Within DFT (r2SCAN), Sr2EuNbO6 (P21/c) is found to have an electrons per atom (filled shells, O 2p) of 5.0 and a band centre from the valence band top (filled shells, O 2p) of -2.29 eV.

Within DFT (r2SCAN), Pb$_{2}$Y$_{2}$O$_{7}$ (lead yttrium oxide) (Fd$\bar{3}$m) is found to have an electrons per atom (filled shells, O 2p) of 4.9 and a band centre from the valence band top (filled shells, O 2p) of -2.11 eV.

Within DFT (r2SCAN), Er$_{2}$SiO$_{4}$Se (Pbcm) is found to have an electrons per atom (filled shells, Er 5d) of 1.3, a band centre from the valence band top (filled shells, Er 5d) of -4.81 eV, an electrons per atom (filled shells, Si 3p) of 0.8, a band centre from the valence band top (filled shells, Si 3p) of -7.10 eV, an electrons per atom (filled shells, O 2p) of 5.0 and a band centre from the valence band top (filled shells, O 2p) of -5.51 eV.

AmTiSiO5 (Cc) was studied in r²SCAN+U, where its electrons per atom (filled shells, Si 3p) equals 0.9, its band centre from the valence band top (filled shells, Si 3p) equals -6.94 eV, its electrons per atom (filled shells, O 2p) equals 5.0 and its band centre from the valence band top (filled shells, O 2p) equals -5.17 eV.

Within DFT (r2SCAN), YPdPtAl intermetallic (P$\bar{3}$m1) is found to have an electrons per atom (filled shells, Y 4d) of 2.0, a band centre from the Fermi level (filled shells, Y 4d) of -2.74 eV, an electrons per atom (filled shells, Pd 4d) of 9.3, a band centre from the Fermi level (filled shells, Pd 4d) of -3.49 eV, an electrons per atom (filled shells, Pt 5d) of 9.0 and a band centre from the Fermi level (filled shells, Pt 5d) of -3.60 eV.

In(O$_{2}$)F$_{4}$ (C2/m) was studied in r²SCAN+rVV10, where its electrons per atom (filled shells, F 2p) equals 5.6 and its band centre from the valence band top (filled shells, F 2p) equals -1.77 eV.

Li$_{2}$USn$_{3}$Se$_{6}$ (lithium uranium tin selenide) (C2/m) was studied in r²SCAN+rVV10, where its electrons per atom (filled shells, U 6d) equals 2.4, its electrons per atom (filled shells, U 5f) equals 2.9, its band centre from the valence band top (filled shells, U 5f) equals -1.00 eV, its electrons per atom (filled shells, Sn 5s) equals 1.9, its band centre from the valence band top (filled shells, Sn 5s) equals -6.01 eV and its electrons per atom (filled shells, Sn 5p) equals 1.6.

Pd$_{3}$Bi$_{2}$S$_{2}$ (palladium bismuth sulfide) (I2$_{1}$3) was studied in DFT (r2SCAN), where its electrons per atom (filled shells, S 3p) equals 4.5 and its band centre from the Fermi level (filled shells, S 3p) equals -4.01 eV.

Ba$_{2}$Ni$_{2}$Cu intermetallic (Immm) was studied in DFT (r2SCAN), where its electrons per atom (filled shells, Ba 5p) equals 6.0, its band centre from the Fermi level (filled shells, Ba 5p) equals -13.89 eV, its electrons per atom (filled shells, Ni 3d) equals 9.1, its band centre from the Fermi level (filled shells, Ni 3d) equals -1.36 eV, its electrons per atom (filled shells, Cu 3d) equals 9.8 and its band centre from the Fermi level (filled shells, Cu 3d) equals -2.85 eV.

MoO$_{2}$(TeO$_{3}$) (P2$_{1}$/c) was studied in r²SCAN+rVV10, where its electrons per atom (filled shells, O 2p) equals 4.8 and its band centre from the valence band top (filled shells, O 2p) equals -2.75 eV.

C$_{11}$H$_{12}$O$_{5}$N$_{2}$ (P1) was studied in r²SCAN+rVV10, where its electrons per atom (filled shells, C 2p) equals 2.7, its band centre from the valence band top (filled shells, C 2p) equals -4.70 eV, its electrons per atom (filled shells, H 1s) equals 0.6, its band centre from the valence band top (filled shells, H 1s) equals -5.04 eV, its electrons per atom (filled shells, O 2p) equals 4.5 and its band centre from the valence band top (filled shells, O 2p) equals -3.34 eV.

Within DFT (r2SCAN), Y2NiAu (Amm2) is found to have an electrons per atom (filled shells, Y 4d) of 2.1, a band centre from the Fermi level (filled shells, Y 4d) of -2.11 eV, an electrons per atom (filled shells, Ni 3d) of 8.9, a band centre from the Fermi level (filled shells, Ni 3d) of -1.61 eV, an electrons per atom (filled shells, Au 5d) of 9.5 and a band centre from the Fermi level (filled shells, Au 5d) of -5.50 eV.

Within r²SCAN+rVV10, C$_{7}$H$_{3}$OClF$_{2}$ (P$\bar{1}$) is found to have an electrons per atom (filled shells, Cl 3p) of 5.1, a band centre from the valence band top (filled shells, Cl 3p) of -2.34 eV, an electrons per atom (filled shells, F 2p) of 5.2 and a band centre from the valence band top (filled shells, F 2p) of -5.81 eV.

CeNbO4 (C2/c) was studied in r²SCAN+U, where its electrons per atom (filled shells, O 2p) equals 4.8 and its band centre from the valence band top (filled shells, O 2p) equals -4.80 eV.

CsZn2HP2O8 (Cmce) was studied in DFT (r2SCAN), where its electrons per atom (filled shells, P 3p) equals 1.1, its band centre from the valence band top (filled shells, P 3p) equals -4.99 eV, its electrons per atom (filled shells, O 2p) equals 5.1 and its band centre from the valence band top (filled shells, O 2p) equals -2.83 eV.

Within r²SCAN+rVV10, C$_{15}$H$_{13}$Br$_{2}$ClN$_{2}$O$_{3}$ (P$\bar{1}$) is found to have an electrons per atom (filled shells, C 2p) of 2.7, a band centre from the valence band top (filled shells, C 2p) of -5.27 eV, an electrons per atom (filled shells, H 1s) of 0.6, a band centre from the valence band top (filled shells, H 1s) of -6.15 eV, an electrons per atom (filled shells, O 2p) of 4.6 and a band centre from the valence band top (filled shells, O 2p) of -4.22 eV.

Within DFT (r2SCAN), Zr5GeBi3 (P63/mcm) is found to have an electrons per atom (filled shells, Bi 6s) of 1.6, a band centre from the Fermi level (filled shells, Bi 6s) of -12.09 eV, an electrons per atom (filled shells, Bi 6p) of 3.5 and a band centre from the Fermi level (filled shells, Bi 6p) of -3.91 eV.

KCmSe$_{2}$ (R$\bar{3}$m) was studied in r²SCAN+rVV10, where its electrons per atom (filled shells, K 3p) equals 6.0, its band centre from the valence band top (filled shells, K 3p) equals -13.11 eV, its electrons per atom (filled shells, Cm 6d) equals 1.8, its electrons per atom (filled shells, Cm 5f) equals 7.1, its band centre from the valence band top (filled shells, Cm 5f) equals -2.42 eV and its electrons per atom (filled shells, Se 4p) equals 4.8.

Within DFT (r2SCAN), PdInGa$_{2}$ intermetallic (Cmcm) is found to have an electrons per atom (filled shells, Ga 4s) of 1.1, a band centre from the Fermi level (filled shells, Ga 4s) of -6.25 eV, an electrons per atom (filled shells, Ga 4p) of 2.1 and a band centre from the Fermi level (filled shells, Ga 4p) of -3.79 eV.

Within DFT (r2SCAN), YNi$_{4}$As$_{2}$ (yttrium nickel arsenide) (R$\bar{3}$m) is found to have an electrons per atom (filled shells, As 4p) of 3.9 and a band centre from the Fermi level (filled shells, As 4p) of -4.82 eV.

Within DFT (r2SCAN), Sc$_{3}$In$_{7}$ intermetallic (C2/m) is found to have an electrons per atom (filled shells, Sc 3d) of 2.0, a band centre from the Fermi level (filled shells, Sc 3d) of -1.50 eV, an electrons per atom (filled shells, In 5s) of 1.1, a band centre from the Fermi level (filled shells, In 5s) of -5.56 eV, an electrons per atom (filled shells, In 5p) of 2.1 and a band centre from the Fermi level (filled shells, In 5p) of -3.17 eV.

Within r²SCAN+rVV10, K$_{4}$AuICl$_{2}$ (P2/m) is found to have an electrons per atom (filled shells, K 3p) of 6.0, a band centre from the valence band top (filled shells, K 3p) of -12.72 eV, an electrons per atom (filled shells, Au 5d) of 9.9, a band centre from the valence band top (filled shells, Au 5d) of -1.14 eV, an electrons per atom (filled shells, I 5p) of 5.7 and a band centre from the valence band top (filled shells, I 5p) of -1.23 eV.

Within DFT (r2SCAN), Sr$_{8}$Pd$_{5}$Au intermetallic (I$\bar{4}$) is found to have an electrons per atom (filled shells, Pd 4d) of 9.8, a band centre from the Fermi level (filled shells, Pd 4d) of -2.66 eV, an electrons per atom (filled shells, Au 5d) of 9.9 and a band centre from the Fermi level (filled shells, Au 5d) of -4.79 eV.

Within r²SCAN+rVV10, Mg$_{3}$Sb$_{2}$ (magnesium antimonide) (C2/m) is found to have an electrons per atom (filled shells, Sb 5s) of 1.8, a band centre from the valence band top (filled shells, Sb 5s) of -9.20 eV, an electrons per atom (filled shells, Sb 5p) of 5.0 and a band centre from the valence band top (filled shells, Sb 5p) of -2.26 eV.